Zr2N [No. 164] by HSE06 hybrid DFT -> atomic volume 16.3 A^3/atom